Simulation summary

[HSE12] Ba3GeO5 (space group P-43m, cubic): mean electron effective mass = 0.40 electron masses
[PET-OMAD-S+D3(BJ) (machine-learned potential)] yttrium palladium phosphide (YPdP) (space group F-43m, cubic): formation energy = -1.1 eV per atom
[DFT (r2SCAN)] BaAlSiN3 (space group P2_1, monoclinic): formation energy = -1.4 eV per atom
[DFT (r2SCAN)] ordered Cd0.25Mg0.75S0.5Te0.5 (space group Pm, monoclinic): formation energy = -1.1 eV per atom
[HSEsol] LiCu2VS3Se (space group Cm, monoclinic) (remark: doubtful): mean electron effective mass = 1.80 electron masses
[hybrid DFT (HSE06)] lanthanum nickel silicide (La2Ni3Si) (space group P-6m2, hexagonal): theoretical band gap = 0.0 eV
[r2SCAN+SOC] KLi2AsBr6 (space group R-3): hole mass (harmonic mean over directions) = 2.699 m_e
[DFT (r2SCAN)] Rb2ZrClI3Br2 (space group Cm, monoclinic), +1% [001] uniaxial strain (remark: without LO-TO splitting): highest zone-center phonon frequency = 297 cm⁻¹